Calculated properties

| Formula | Space group | Theory | Theoretical density [g cm⁻³] | Average nearest-neighbor distance [Å] | Length of lattice vector a [Å] | Unit-cell edge length c [Å] | avg. NN distance at the As site (4 neighbors) [Å] |
|---|---|---|---|---|---|---|---|
| rhombohedral AlGa$_3$N$_2$As$_2$ | R3m, #160 | DFT (r2SCAN) | 5.165 | 2.074 | 3.590 | 35.78 | 2.360 |